Computed values

r2SCAN+rVV10 run on Pb2PdCl6 (space group P21/c), (001) surface, 16.1 Å film finished: ionization potential = 6.45 eV
HSE06 run on SnPt3S2Se6, two-dimensional crystal (remark: doubtful) finished: ionization potential = 6.15 eV
PBEsol run on tetragonal TaVO5 (space group P4/n), (100) surface, 6.8 Å film finished: ionization potential = 7.51 eV
PBEsol run on tetragonal MgCu2SiSe4 (space group I-42m), (100) surface, 14.2 Å film finished: ionization potential = 5.75 eV
HSE06+D3 run on monoclinic Pt3SeS5 (space group Cm), two-dimensional crystal, 1 layer (remark: doubtful) finished: ionization potential = 6.65 eV
r2SCAN run on tetragonal Cs5HF4 (space group I4/m), (110) surface, 20.1 Å film finished: ionization potential = 3.12 eV
SCAN+rVV10 run on arsenopyrite-type rhodium diphosphide (space group P21/c), (100) surface, 10.6 Å film finished: ionization potential = 5.46 eV
PBEsol run on SnPo (space group F-43m), (110) surface, 12.7 Å film finished: ionization potential = 4.61 eV
HISS run on orthorhombic Ba2CaF6 (space group Immm), (010) surface, 8.9 Å film finished: ionization potential = 8.56 eV
r2SCAN+rVV10 run on lead chloride (PbCl2), (001) thin film, about 9 Å thick, with F for the outermost Cl finished: ionization potential = 6.70 eV
HSE06 run on BiPO4 (space group Cmcm), (100) surface, 7.0 Å film finished: ionization potential = 7.07 eV
WC run on KAuSe (space group Cmcm), (010) surface, 4.1 Å film finished: ionization potential = 4.03 eV